DFT results

Formula, Symmetry, Case, Method, Remark, V/N [Å³ per atom]
magnesium cadmium zinc oxide (MgCdZnO3), "Imm2, orthorhombic", -3% uniaxial deformation along [100], DFT (PBE), -, 13.6
strontium titanium manganese oxide (Sr2TiMnO6), "Fm-3m, cubic", -, DFT (PBEsol), not the ground state, 11.2